First-principles data

Ca3Rh (space group #176) / DFT-r2SCAN / formation energy: -0.28 eV/atom